{"formula": "1T-silicon ditelluride", "sg": "P-3m1", "xc": "rev-vdW-DF2", "density [g/cm^3]": 5.67, "E_hull (compound itself excluded from the hull) [meV atom⁻¹]": 77, "density of states at the Fermi level [per eV per atom]": 0.565, "measured": "SiTe2 (CdI2 type, P-3m1): density 4.39 g/cm³ (pycnometry)"}
{"formula": "Cu3SiTe3", "sg": "P-31m", "xc": "r²SCAN", "density [g/cm^3]": 6.07, "E_hull (compound itself excluded from the hull) [meV atom⁻¹]": 115, "cohesion energy [eV/atom]": 3.32}
{"formula": "Hg2AsF6", "sg": "P321", "xc": "r2SCAN+rVV10", "density [g/cm^3]": 5.79, "E_hull (compound itself excluded from the hull) [meV atom⁻¹]": 55, "cohesion energy [eV/atom]": 2.97}
{"formula": "YSc2Zr2N5", "sg": "R3m", "xc": "r²SCAN", "density [g/cm^3]": 5.85, "E_hull (compound itself excluded from the hull) [meV atom⁻¹]": 27, "density of states at the Fermi level [per eV per atom]": 0.20}
{"formula": "Rh-Ga-Bi compound Rh3GaBi2", "sg": "P-62m", "xc": "r²SCAN", "density [g/cm^3]": 10.93, "E_hull (compound itself excluded from the hull) [meV atom⁻¹]": 227, "cohesion energy [eV/atom]": 4.08, "density of states at the Fermi level [per eV per atom]": 0.38}
{"formula": "CdSc2O4 (cadmium scandium oxide)", "sg": "Cmcm", "xc": "r²SCAN", "density [g/cm^3]": 5.39, "E_hull (compound itself excluded from the hull) [meV atom⁻¹]": 64, "cohesion energy [eV/atom]": 5.96}
{"formula": "In-Bi compound In4Bi3", "sg": "I-43d", "xc": "r²SCAN", "density [g/cm^3]": 8.67, "E_hull (compound itself excluded from the hull) [meV atom⁻¹]": 97, "cohesion energy [eV/atom]": 2.33, "density of states at the Fermi level [per eV per atom]": 0.57}
{"formula": "NaY2Hf4C2N5", "sg": "R-3m", "xc": "GGA-PBEsol", "density [g/cm^3]": 9.26, "E_hull (compound itself excluded from the hull) [meV atom⁻¹]": 110}
{"formula": "Pd-Zn compound Pd3Zn2", "sg": "Cmmm", "xc": "r²SCAN", "density [g/cm^3]": 10.53, "E_hull (compound itself excluded from the hull) [meV atom⁻¹]": 27, "cohesion energy [eV/atom]": 3.55, "density of states at the Fermi level [per eV per atom]": 0.26}
{"formula": "LiBe3NOF8", "sg": "R3", "xc": "r2SCAN+D3", "density [g/cm^3]": 1.70, "E_hull (compound itself excluded from the hull) [meV atom⁻¹]": 39}
{"formula": "Hg2MoO4 (mercurous molybdate)", "sg": "P2/c", "xc": "r2SCAN+rVV10", "density [g/cm^3]": 8.24, "cohesion energy [eV/atom]": 4.09}
{"formula": "Li2CaYPd2SnSb", "sg": "P-4m2", "xc": "r2SCAN+rVV10", "density [g/cm^3]": 6.54, "cohesion energy [eV/atom]": 3.97}